Simulation summary

Calculations on the reaction O-Ru(EtCp)* + H2 → O-RuH* + EtCpH (co-reactant's ligand exchange; following O-H* + Ru(EtCp)(dmpd) → O-Ru(EtCp)* + Hdmpd; the grafted Ru is bonded to one O and one OH of the surface; dmpd = 2,4-dimethylpentadienyl) on alpha-cristobalite SiO<sub>2</sub> (101) surface, single silanol coverage 4.9 /nm² (in-plane supercell area 1.63 nm²) with HSE06-D3(BJ)//r2SCAN+rVV10 (remark: not checked against measurements; the reference surface relaxed to a lower form) yield an adsorption energy before reaction, E(adsorbed) − E(separated) of -0.39 eV, a reaction energy ΔE, separated reactants → separated products of 2.88 eV and a ΔE<sub>rxn</sub> from the separated reactants to the separated products, at the most favourable site found of 2.76 eV.